compound	symmetry	functional	remark	result
In₄BiCu	P4/mmm	r²SCAN	-	near-Fermi-level density of states (DOS, window half-width ≈ 0.4 eV) 0.394 states/eV per atom; highest zone-center phonon frequency of the computed cell 164.2 1/cm
CrCo2Ni2	C2/m	PBEsol+SOC	doubtful	near-Fermi-level density of states (DOS, window half-width ≈ 0.4 eV) 1.362 states/eV per atom; maximum local spin moment 1.377 Bohr magnetons; magnitude of the largest atomic orbital magnetic moment 0.070 Bohr magnetons
ordered InP₀.₂₅As₀.₂₅Sb₀.₅	Cm	TM	-	near-Fermi-level density of states (DOS, window half-width ≈ 0.4 eV) 0.061 states/eV per atom
SrCaMg3Ga	R3m	rMS-RPBEl	-	near-Fermi-level density of states (DOS, window half-width ≈ 0.4 eV) 0.634 states/eV per atom; mixing energy relative to Ca₂Mg₃Ga and Sr₂Mg₃Ga in the R3̄m structure 2.521 meV per atom
YLa₃O	Pm3̄m	BEEF-vdW	-	near-Fermi-level density of states (DOS, window half-width ≈ 0.4 eV) 1.114 states/eV per atom; Hill-averaged shear modulus G_H 27.72 GPa; VRH Young's modulus 70.56 GPa; elastic modulus C11 75.63 GPa; elastic modulus C12 39.78 GPa; elastic modulus C44 37.14 GPa
delta1-molybdenum mononitride	-	HSE12s	-	near-Fermi-level density of states (DOS, window half-width ≈ 0.4 eV) 0.450 states/eV per atom
TaSc₄Lu₂O₁₂	P1	r²SCAN	doubtful: the average over energy may be far from the value at the Fermi level itself, and can even change the other way	near-Fermi-level density of states (DOS, window half-width ≈ 0.4 eV) 0.551 states/eV per atom
PbSn₂Si	I4̄2d	GGA-PBEsol	-	near-Fermi-level density of states (DOS, window half-width ≈ 0.4 eV) 0.125 states/eV per atom